## diamond cubic Si in Fd-3m, Pt on Si's site next to S on Si's site, charge 0, spin 1, about C3v symmetry, nucleus: Si with 4 Si at 2.35 to 2.36 Å, 6.05 Å from the atom with the most spin, mean of 3 alike
hybrid DFT (HSE06) results
remark: the ground state is unsure; sensitive to the k-mesh; rough, as it's sensitive to the k-mesh; the isotropic part lacks core polarization
²⁹Si isotropic hf coupling (A$_{xx}$ + A$_{yy}$ + A$_{zz}$)/3: -5.15 MHz
anisotropic ²⁹Si hyperfine constant b (A∥ = a + 2b): -0.88 MHz